According to LAK with a full core hole on r2SCAN geometries, an O atom (neighbours Ga at 1.83 Å (which has 4 O), Ga at 1.87 Å (5 O), Ga at 2.19 Å (5 O)) in glassy Ga2O3 (quenched structure 3, no defects, broadening of 1 eV, energy axis shifted so the ZnO peak matches experiment) (remark: such values missed their lab check; a learned potential made the glass) has an energy of the 5th of 5 peaks in the oxygen K-edge X-ray absorption spectrum of 547.2 eV.
At the rev-vdW-DF2 level, W(110) with adsorbed CH3N(C)CH3 shows a q_Bader(ads) of -0.89 e, a Δφ on adsorption at 1.14 nm² per adsorbate of -0.80 eV and a harmonic ν_max of the adsorbate of 3030 1/cm.